{"formula": "GeO₂ grown in a hydrogen ambient (10^0 bar, 800 °C, anion share 1) with Al at a doping level of 10^17.5 cm⁻³ and given a post-growth anneal at 750 °C", "xc": "VASP (PBEsol with hybrid band edges)", "remark": "hydrogen from H2 or its compound with the anion, whichever gives it the lower chemical potential", "acceptor level [eV]": 0.313}
{"formula": "Ba2Ru3ZnP4", "sg": "P4/nmm", "case": "(001) surface", "xc": "r2SCAN+rVV10", "surface energy [J/m²]": 0.86}
{"formula": "Na2Ta3Se6", "sg": "P-62m", "case": "(0001) surface", "xc": "PBE", "surface energy [J/m²]": 0.33}
{"formula": "Mg4PdPt4", "sg": "I4/mmm", "case": "(109) surface", "xc": "r2SCAN", "surface energy [J/m²]": 1.35}